Computed values

Crystal, Space group, Functional, Enthalpy of formation [eV per atom]
Sr3Si4P6, No. 11, DFT-r2SCAN, -0.8
Cs2Al2O9P2, No. 2, DFT-r2SCAN, -2.8